DFT results

crystal & space group & case & method & remark & result \\
\hline
molybdenum (Mo) & Im$\bar{3}$m & free-standing 0.63 nm thick (100) film, slab of 4 atomic layers, ordered H adlayer (10.1 atoms/nm²) on the top surface, 300 K, transport along [011] & PBEsol on rescaled r²SCAN geometries & not checked against measurements & width-normalized ballistic conductance at ΔE$_{F}$ = -0.2 eV 9.99 G₀/nm; width-normalized ballistic conductance at ΔE$_{F}$ = -0.1 eV 8.85 G₀/nm; width-normalized ballistic conductance at ΔE$_{F}$ = +0.1 eV 7.97 G₀/nm; width-normalized ballistic conductance at ΔE$_{F}$ = +0.2 eV 7.17 G₀/nm \\
the reaction NH3* → NH2* + H* on Ru(0001) precovered with 1.3 (EtCp) per nm² & - & 1.59 nm² cell & rev-vdW-DF2 & this method missed its lab check on clean surfaces' barriers; any barrier to entering the layer is left out & apparent activation barrier, referenced to the gas-phase reactant 0.25 eV \\
clean Ru(0001) vs. β-Si$_{3}$N$_{4}$(0001) (6.0 OH/nm², 6.0 NH/nm²) & - & initial uptake of tricarbonyl(trimethylenemethane)ruthenium after the inhibitor acetylacetone (enol) (100 Pa; a full layer wherever it stays), p$_{precursor}$ = 10 Pa & transition-state theory on r²SCAN+rVV10 (no better than guessing on published processes) & this method missed its lab check on sticking probabilities; first steps on ideal surfaces, not a film's selectivity; the slab has a lower form; this approach missed its lab check on selectivity; uptake on Ru(0001) is rough; uptake on hydroxylated Si3N4 may be too low & log10 of the uptake rate on Ru(0001) over that on hydroxylated Si$_{3}$N$_{4}$ at 150 °C 6.8; log10 of the uptake rate on Ru(0001) over that on hydroxylated Si$_{3}$N$_{4}$ at 250 °C 6.3 \\
Sc-substituted wurtzite AlN (25% cation-site substitution) & - & (0001) film, +2% biaxial strain, one Al$_{36}$Sc$_{12}$N$_{48}$ SQS, single-domain & r²SCAN+rVV10 & not checked against measurements & C$_{11}$ 311 GPa; C$_{12}$ 133 GPa; C$_{13}$ 126 GPa; C$_{33}$ 200 GPa; C$_{44}$ 120 GPa \\
breaking of the In–O bond in the [In(OH)$_{3}$-OSi(OH)$_{3}$]⁻ cluster model of indium silicate by aqueous OH⁻ & - & 3 additional explicit water molecules, 1 M etchant, hydrolysis & ωB97M-V/C-PCM//B3LYP-D4 & this method missed its lab check; continuum solvation is poor at so high a charge; the metal has fewer neighbors than in many solids, so may react far more easily than its film; the metal may hold too few waters; ωB97M-V's barriers on metals are below measured ones; forms with a further bridge, which can be much lower, were left out & ΔG‡ at 25 °C (maximum rise in G from the reactants or any prior minimum) 35.6 kJ mol⁻¹; base-10 logarithm of the per-bond Eyring rate in s⁻¹ at 25 °C and an etchant concentration of 1 mol L⁻¹ 6.6 \\
isolated neutral Cs–Ir atom pair & - & lowest-energy state found, with respect to the isolated atoms & scalar-relativistic ωB97M-V & not checked against measurements; lacks spin-orbit coupling, which matters here & pair interaction energy at an interatomic distance of 1.2 Å 134.3 eV; pair interaction energy at an interatomic distance of 1.3 Å 84.93 eV; pair interaction energy at an interatomic distance of 1.4 Å 53.47 eV; pair interaction energy at an interatomic distance of 1.5 Å 33.22 eV; pair interaction energy at an interatomic distance of 1.6 Å 20.11 eV; pair interaction energy at an interatomic distance of 1.8 Å 6.258 eV \\
the reactant complex of the gas-phase abstraction Pt(MeCp)(CH3)3 + NH2 → Pt(cyclo[C(CH2)CHCHCHCH])(CH3)3 + NH3 & - & doublet & PBE0-D3(BJ)//ωB97X-D3(BJ) & not checked against measurements & ΔH(298 K) relative to separated reactants -11.1 kJ mol⁻¹ \\
Pt2Al3 & P-3m1 & r2SCAN structure & DFT-PBEsol & - & ballistic-limit conductance per cross-sectional area, current crossing the (0001) plane 0.328 ×10¹⁵ S/m²; ballistic-limit conductance per cross-sectional area, current crossing the (10$\bar{1}$0) plane 0.485 ×10¹⁵ S/m²; ballistic-limit conductance per cross-sectional area, current crossing the (11$\bar{2}$0) plane 0.486 ×10¹⁵ S/m²; ballistic-limit conductance per cross-sectional area, current crossing the (10$\bar{1}$1) plane 0.444 ×10¹⁵ S/m² \\
amorphous In-Zn oxide (In:Zn = 1:1) & - & O atom (bonded to 1 In and 3 Zn; 2.85 Å from the defect) at an O vacancy holding one H (charge +1; as H on metal; the missing O was bonded to 1 In and 3 Zn; nearest metals Zn at 1.9 Å, Zn at 2.0 Å, Zn at 2.2 Å, In at 2.4 Å and Zn at 3.0 Å) & DFT (r2SCAN) & such values missed their lab check; a learned potential made the glass; the sign means little, as η is near 1 & ¹⁷O NMR quadrupolar coupling parameter C_Q 1.98 MHz; asymmetry parameter η of the electric field gradient tensor 0.90 \\
Ni(PF3)4 adsorbed on Al/Ni-terminated NiAl(110) precovered with 12.2 Al per nm² & - & 1.64 nm² cell & rev-vdW-DF2 & - & longest intra-adsorbate Ni-P bond length 2.10 Å; fluorine–phosphorus bond length in the adsorbate 1.58 Å \\
antipolar orthorhombic (Pbca) ZrO2 with Ti on 6.25% of the cation sites & - & clamped to the polar phase's (001) plane at -1% biaxial strain, in its own lowest orientation, one quasi-random Zr30Ti2O64 cell & r²SCAN+rVV10 & - & unit-cell volume per cation site 33.06 Å^3; average in-plane normal stress, (σ$_{1}$ + σ$_{2}$)/2, tension positive -2.5 GPa \\
monoclinic hafnium(IV) oxide & - & H at an interstitial site ($\mathrm{H_{i}}$), charge 0, spin 1/2, about C1 symmetry, nucleus: Hf with 7 O at 2.05 to 2.26 Å and 1 H at 2.13 Å, 2.13 Å from the atom with the most spin & r²SCAN on HSE06 geometries & this charge is never the stable one; the isotropic part lacks core polarization & ¹⁷⁷Hf Fermi contact hyperfine interaction 17.5 MHz; axial hyperfine constant b of hafnium-177 with A∥ = a + 2b 7.41 MHz \\
Ir(111)-supported Al5 cluster & - & minimum-energy configuration found, non-reacted with the surface & DFT-PBEsol & the same calculation in r2SCAN+rVV10 missed its lab check; a larger cell may hold a lower, longer shape & island binding energy per atom with respect to well-separated adatoms (> 0 if bound) 0.18 eV; dissociation energy for loss of one atom as an isolated adatom 0.28 eV; excess energy per atom relative to the bulk metal -1.08 eV; average binding energy per atom of the supported cluster, free-atom reference (positive = bound) 4.89 eV; splitting energy into 3-atom + 2-atom adsorbed clusters 0.32 eV \\
a-Al$_{2}$O$_{3}$ with an OH site density of 7.2 sites/nm² & - & reaction imidazole → N2C3H3* + H* (by N-H scission), 1.11 nm² supercell, gas pressure 10 Pa & transition-state theory on ωB97M-V//r²SCAN+rVV10 & r2SCAN+rVV10 missed its lab check on sticking probabilities; one patch of a glass that a learned potential made; the slab has a lower form; with estimated vibrations & log10 of the surface reaction rate constant relative to the adsorbed state, k in s⁻¹, T = 250 °C -5.1 \\
amorphous indium gallium oxide with an atomic In:Ga ratio of 3:1 & - & O atom (of those within 4 Å) whose 1s level changes most at an O vacancy holding one H (charge -1; with two electrons trapped on metals) & r²SCAN ΔSCF & not checked against measurements; a learned potential made the glass; most sites may ionize in a larger cell; some sites include a lasting rearrangement of the glass; most sites are probably less stable than at charge +1 & 1-sigma scatter of the oxygen 1s core-electron binding energy shift (ΔCEBE) across 9 sites 0.43 eV \\
aqueous-phase reaction of water with SiH$_{3}$–OSiH$_{3}$ (hydrogen silsesquioxane cluster model) that breaks the Si–O bond & - & +3 explicit H2O, pure H2O, associative & r²SCAN-D4/SMD//B3LYP-D4 & this method missed its lab check; the change with temperature is unreliable & log10 of the pseudo-first-order Eyring rate constant per bond in s⁻¹ at 80 °C in pure water 0.7; log10 of the pseudo-first-order Eyring rate constant per bond in s⁻¹ at 160 °C in pure water 1.5 \\